Within r2SCAN meta-GGA, orthorhombic Na₂BO₂(OH) (Pnma) is found to have an ω_max of 2697 1/cm, a highest longitudinal-optic mode frequency at the Brillouin zone centre of 2697 1/cm, a ⟨ωph⟩ of 619 1/cm, a Debye temperature from the mean lattice vibrational frequency of 1187 K, a largest frequency gap in the phonon band structure of 930 1/cm and a zero-point energy correction of 115.1 meV atom⁻¹.

Within r2SCAN meta-GGA, orthorhombic SrEr₂S₄ (Pnma) is found to have an ω_max of 354 1/cm, a highest longitudinal-optic mode frequency at the Brillouin zone centre of 354 1/cm, a ⟨ωph⟩ of 177 1/cm, a Debye temperature from the mean lattice vibrational frequency of 340 K, a largest frequency gap in the phonon band structure of 18 1/cm and a zero-point energy correction of 33.0 meV atom⁻¹.

cubic Rb₂CoF₆ (Fm3̄m) was studied in r2SCAN+U, where its ω_max equals 675 1/cm, its highest longitudinal-optic mode frequency at the Brillouin zone centre equals 675 1/cm, its ⟨ωph⟩ equals 264 1/cm, its Debye temperature from the mean lattice vibrational frequency equals 507 K, its largest frequency gap in the phonon band structure equals 114 1/cm and its zero-point energy correction equals 49.2 meV atom⁻¹.

GeV2O6 (P-1) was studied in r2SCAN+U, where its ω_max equals 846 1/cm, its ⟨ωph⟩ equals 419 1/cm, its Debye temperature from the mean lattice vibrational frequency equals 805 K, its largest frequency gap in the phonon band structure equals 0 1/cm, its zero-point energy correction equals 78.0 meV atom⁻¹ and its gravimetric heat capacity at constant volume (298 K) equals 0.588 J/g·K.

Within r2SCAN meta-GGA, monoclinic barium selenite (BaSeO₃) (P2₁/m) is found to have an ω_max of 814 1/cm, a highest longitudinal-optic mode frequency at the Brillouin zone centre of 814 1/cm, a ⟨ωph⟩ of 306 1/cm, a Debye temperature from the mean lattice vibrational frequency of 588 K, a largest frequency gap in the phonon band structure of 233 1/cm and a zero-point energy correction of 57.0 meV atom⁻¹.

Within r2SCAN meta-GGA, monoclinic ZnInGaSe₂S₂ (C2) is found to have an ω_max of 354 1/cm, a highest longitudinal-optic mode frequency at the Brillouin zone centre of 354 1/cm, a ⟨ωph⟩ of 180 1/cm, a Debye temperature from the mean lattice vibrational frequency of 346 K, a largest frequency gap in the phonon band structure of 26 1/cm and a zero-point energy correction of 33.6 meV atom⁻¹.

Within r2SCAN meta-GGA, tetragonal Pd₅TlAs (P4/mmm) is found to have an ω_max of 247 1/cm, a ⟨ωph⟩ of 131 1/cm, a Debye temperature from the mean lattice vibrational frequency of 251 K, a largest frequency gap in the phonon band structure of 15 1/cm, a zero-point energy correction of 24.3 meV atom⁻¹ and a gravimetric heat capacity at constant volume (298 K) of 0.207 J/g·K.

Within r2SCAN meta-GGA, tetragonal BaCo₂Ge₂ (I4/mmm) is found to have an ω_max of 277 1/cm, a ⟨ωph⟩ of 161 1/cm, a Debye temperature from the mean lattice vibrational frequency of 310 K, a largest frequency gap in the phonon band structure of 0 1/cm, a zero-point energy correction of 30.0 meV atom⁻¹ and a gravimetric heat capacity at constant volume (298 K) of 0.293 J/g·K.

monoclinic ordered Sn₂Se₀.₅S₂.₅ (C2/m) was studied in r2SCAN+rVV10, where its ω_max equals 292 1/cm, its ⟨ωph⟩ equals 154 1/cm, its Debye temperature from the mean lattice vibrational frequency equals 296 K, its largest frequency gap in the phonon band structure equals 7 1/cm, its zero-point energy correction equals 28.7 meV atom⁻¹ and its gravimetric heat capacity at constant volume (298 K) equals 0.331 J/g·K.

Within r2SCAN+rVV10, BaSbTe2F (P4/nmm) (remark: has imaginary modes; may be too low, without LO-TO splitting) is found to have an ω_max of 332 1/cm.

tetragonal Na₃AuO₂ (P4₂/mnm) was studied in r2SCAN meta-GGA, where its ω_max equals 619 1/cm, its highest longitudinal-optic mode frequency at the Brillouin zone centre equals 619 1/cm, its ⟨ωph⟩ equals 240 1/cm, its Debye temperature from the mean lattice vibrational frequency equals 461 K, its largest frequency gap in the phonon band structure equals 117 1/cm and its zero-point energy correction equals 44.7 meV atom⁻¹.

cubic Rb₄NaHg₃F₁₂ (Im3̄m) was studied in r2SCAN meta-GGA (remark: has imaginary modes; may be too low, without LO-TO splitting), where its ω_max equals 431 1/cm.